Simulation summary

Q: What does r²SCAN+rVV10 give for a free-standing (010) film of 2 cation layers cut from polar orthorhombic (Pca21) HfO2 (polar axis c, in-plane lattice relaxed, with areas as cut, bare) (remark: not checked against measurements; the film left that phase as it relaxed, and what it became depends on the search)?
A: The average Bader charge on the cations of cation plane 1, counting inwards from the surface (mean of the two sides) is 2.56 e.

Q: What does r²SCAN+rVV10 give for an unsupported 8-cation-layer Hf0.5Zr0.5O2 (001) slab cleaved from the monoclinic P21/c phase (alternating Hf and Zr planes, bare surfaces) (remark: not checked against measurements)?
A: The cation Bader charge averaged over cation layer 1 (layer 1 at the face with the higher vacuum level) is 2.60 e, the cation Bader charge averaged over cation layer 2 (layer 1 at the face with the higher vacuum level) is 2.66 e, the cation Bader charge averaged over cation layer 3 (layer 1 at the face with the higher vacuum level) is 2.66 e, the cation Bader charge averaged over cation layer 4 (layer 1 at the face with the higher vacuum level) is 2.66 e, the cation Bader charge averaged over cation layer 5 (layer 1 at the face with the higher vacuum level) is 2.66 e and the cation Bader charge averaged over cation layer 6 (layer 1 at the face with the higher vacuum level) is 2.66 e.